First-principles data

tetragonal CaMgF₄ (space group P4/mmm, no. 123) was studied in MACE-MPA-0 (machine-learned potential), where its highest Γ-point phonon frequency of the simulation cell equals 429.1 cm^-1.
Within PBEsol, orthorhombic Al₂B₂PN₃ (space group Fmm2, no. 42) is found to have a highest Γ-point phonon frequency of the simulation cell of 858.3 cm^-1.
Si3Ge (space group P-4m2) was studied in MACE-MPA-0 (machine-learned potential), where its highest Γ-point phonon frequency of the simulation cell equals 397.0 cm^-1 and its ΔH_mix from the Fd3̄m end members Ge and Si equals 13.41 meV/atom.
monoclinic Al₂TaNbO₈ (space group Cm, no. 8) was studied in MACE-MPA-0 (machine-learned potential), where its highest Γ-point phonon frequency of the simulation cell equals 959.2 cm^-1.
HfZrO4 (space group I41/a) was studied in revPBE, where its highest Γ-point phonon frequency of the simulation cell equals 682.8 cm^-1 and its enthalpy of mixing ΔH_mix from the P42/nmc end members ZrO₂ and HfO₂ equals -0.148 meV/atom.
Within PET-MAD-S 1.6 (machine-learned potential), monoclinic TaVNb₂Se₁₀ (space group Pm, no. 6) is found to have a highest Γ-point phonon frequency of the simulation cell of 400.3 cm^-1.
c-silicon was studied in GFN1-xTB (tight binding), where its highest Γ-point phonon frequency of the simulation cell equals 440.0 cm^-1.
alpha-tin (space group Fd3̄m, no. 227) was studied in SevenNet-0 (machine-learned potential), where its highest Γ-point phonon frequency of the simulation cell equals 154.8 cm^-1.
Within MACE-MPA-0 (machine-learned potential), trigonal Sr₃Zr₂RuO₉ (space group P3̄m1, no. 164) is found to have a highest Γ-point phonon frequency of the simulation cell of 789.3 cm^-1.
Within PBE, tetragonal ordered In₀.₂₅Ga₀.₇₅Te (space group I422, no. 97) is found to have a highest Γ-point phonon frequency of the simulation cell of 216.8 cm^-1.
Within GFN1-xTB (tight binding), Ga6Al2AsP5Sb2 (space group Pm) is found to have a highest Γ-point phonon frequency of the simulation cell of 376.8 cm^-1 and an enthalpy of mixing ΔH_mix from the R3m end members Ga₃AlAs₃Sb and Ga₃AlP₃Sb of -10.68 meV/atom.
3C-silicon carbide (space group F4̄3m, no. 216) was studied in PET-OMAD-S (machine-learned potential), where its highest Γ-point phonon frequency of the simulation cell equals 812.4 cm^-1 and its ΔH_mix from the Fd3̄m end members C and Si equals -273.6 meV/atom.